First-principles data

compound	system	functional	remark	result
C on the Si site at the Si-terminated NiSi<sub>2</sub>(111)/Si-terminated 3C-SiC(111) coincidence interface	one impurity atom per 1.13 nm², near-coincidence match of 9:13 surface cells, in-plane rotation 13.9°, misfit accommodated by straining SiC 2.9% and 2.9%	DFT-r2SCAN	not checked against measurements; an idealized interface, with no sites tried inside the SiC; the solute relaxes over 1 Å off that site	segregation energy from its most stable form, off the lattice sites beside an empty Si site, in bulk NiSi2 (negative if bound) (most stable site) -1.70 eV
C substituting for Si at the metastable form of the coincidence interface of Si-terminated NiSi2(111) with O-terminated α-quartz SiO2(0001)	substituting for Si 2.1 Å from the interface plane, one solute atom per 0.88 nm², matched at 7:4 surface cells, rotated by 19.1°, SiO<sub>2</sub> strained by 2.4% and 2.4%	DFT-r2SCAN	not checked against measurements; an idealized interface, with no sites tried inside the SiO2; the partner has distorted; the clean interface may be only metastable	segregation energy from its most stable form, off the lattice sites beside an empty Si site, in bulk NiSi2 (negative if bound) -0.84 eV